When a regular Si-O bond near the interface of SiO2 on the polar faces of 4H-SiC (0.1 Å into the amorphous SiO2 from interface 1, the Si face, (0001), of 4H-SiC against SiO2, total charge 0, reaction: Si-O + H2 → Si-H + H-O) is calculated with r²SCAN (remark: one path at one site in one model; not checked against measurements), the backward barrier is 0.78 eV. When MoCl5 adsorbed on a full inhibitor layer of ethanethiol (bound by EtSH → C2H5S* + ½ H2; 6.1 per nm²), less one molecule per cell, on bare (110) face of tungsten (1.48 nm² cell) is calculated with r²SCAN+rVV10 (remark: not checked against measurements; the inhibitors move aside, over an unknown barrier), the molecular adsorption energy (negative if bound) is -4.37 eV. When an O atom (bonded to 1 In, 1 Ga and 1 Zn at 1.82 to 2.04 Å) in amorphous In-Ga-Zn oxide (In:Ga:Zn = 1:1:2) (defect-free, quenched sample 5) is calculated with HSE06 on r²SCAN geometries (remark: such values missed their lab check; a learned potential made the glass), the NQCC C_Q for ¹⁷O is 5.57 MHz. We ran GGA-PBEsol on GaZr [No. 141] (r2SCAN structure) and found that its Fermi velocity averaged over the Fermi surface is 3.84 ×10⁵ m/s. When *CCHCH2CCCH2CH2CHO + *O → *CCHCH2CCCH2CH2CO + *OH on Ru(0001) is calculated with harmonic transition-state theory on r²SCAN+rVV10//rev-vdW-DF2 (remark: the same calculation in rev-vdW-DF2 missed its lab check on barriers; a lower path, on which other bonds change too, may exist), the lg(k_f/s⁻¹) at 200 °C, site-normalised, unit coverages is -4.5, the lg(k_f/s⁻¹) at 300 °C, site-normalised, unit coverages is -1.4, the lg(k_f/s⁻¹) at 400 °C, site-normalised, unit coverages is 0.8 and the 300 °C reverse rate constant per site at unit coverages, log10(k/s⁻¹) is 0.0. We ran RPBE//r²SCAN+rVV10 on the reaction NH2* + aniline → NHPh* + NH3 (surface group's replacement) on AlN(10-10) surface with one NH2 bonded to each topmost Al atom and one H to each topmost N atom (0.93 nm² cell) (remark: not checked against measurements) and found that its adsorption energy prior to reaction (negative values indicate binding) is 0.17 eV, its energy of the separated products relative to the separated reactants is 0.38 eV, its net energy change from isolated reactants to isolated products at the most favorable site examined is 0.28 eV and its reaction energy from isolated reactants to adsorbed products (before desorption) is 2.35 eV. When gaseous Ti(SH)2 (name: bis(sulfanyl)titanium) is calculated with binary-encounter-Bethe (BEB) theory on Hartree-Fock orbitals with an ωB97M-V threshold (remark: not checked against measurements; Hartree-Fock's electronic state may differ from DFT's), the total electron ionization cross section at 50 eV is 12.0 Å², the total electron ionization cross section at 70 eV is 12.1 Å², the total electron ionization cross section at 100 eV is 11.4 Å², the total electron ionization cross section at 200 eV is 8.66 Å², the total electron ionization cross section at 500 eV is 4.94 Å² and the total electron ionization cross section at 1000 eV is 2.96 Å². We ran ωB97M-V/SMD//B3LYP-D4 with 12 explicit outer waters on the [Ru(C2O4)2(H2O)2]⁻ anion in water (octahedral, doublet, ligand bound by 4 carboxyl O; ligand, in any protonation state: oxalate) and found that its total intrinsic atomic orbital (IAO) charge on the outer waters is 0.00 e.